DFT results

Within r²SCAN, antipolar orthorhombic (Pbca) HfO2 (stress-free) is found to have a shortest edge length of the pseudo-cubic unit cell of 5.006 Å, an intermediate pseudocubic lattice parameter of 5.062 Å and a longest pseudocubic axis of 5.229 Å. AlBr adsorbed on Mo(321) was studied in rev-vdW-DF2 (remark: this method missed its lab check on binding energies; some starts fell apart, so it may be short-lived), where its adsorption free energy in the harmonic approximation at 200 °C and 10 Pa equals -2.57 eV, its adsorption free energy in the harmonic approximation at 300 °C and 10 Pa equals -2.33 eV and its adsorption free energy in the harmonic approximation at 400 °C and 10 Pa equals -2.08 eV. Within RPBE//rev-vdW-DF2, SiH$_{3}$Cl* dissociation to SiH$_{2}$Cl* + H* over Si-terminated TiSi(210) (lattice constants b < c < a) (remark: not checked against measurements) is found to have a reaction energy relative to isolated adsorbed species, without coadsorbate interactions of 0.03 eV. Within r2SCAN+rVV10, the reaction [C5H7O2]* + Ru(PhEt)(Et-chd) → [C5H7O2]Ru(PhEt)* + Et-chd (Ru(PhEt)(Et-chd) = (1-ethyl-1,4-cyclohexadiene)(ethylbenzene)ruthenium) at a full inhibitor layer of acetylacetone (enol) (bound by Hacac + NH2* → C5H7O2* + NH3; 3.4 per nm²) on amorphous Si$_{3}$N$_{4}$ with surface densities of 4.3 NH$_{2}$ and 4.3 NH per nm² (in-plane cell area 1.16 nm²) (remark: not checked against measurements; its edge-sharing tetrahedra may be unusually reactive; one patch of a glass that a learned potential made; the slab has a lower form) is found to have an E(separated products) − E(separated reactants) of 2.16 eV.